compound, space group, case, method, IP [eV]
VCuS₃, Pmn2₁, (010) surface plane, r²SCAN, 5.87
Al₂Mn₃Si₃O₁₂ garnet, -, (110) surface plane, r2SCAN+U, 5.04